Compound & Symmetry & Theory & Result \\
\hline
Y2ScIn3Se6 & C2/m & r2SCAN and r2SCAN+rVV10 & highest polar longitudinal frequency 256 cm-1 \\
cubic Pt$_{7}$Cu & Fm-3m, #225 & r2SCAN & mean phonon frequency (Pt) 121 cm-1; mean phonon frequency (Cu) 145 cm-1 \\